crystal; system; theory; remark; distance between As and its nearest neighbor O in the +3 charge state [angstrom]
zircon-type ZrSiO₄; arsenic at an interstitial site; r2SCAN meta-GGA; the guest may have taken a host atom's site; 1.75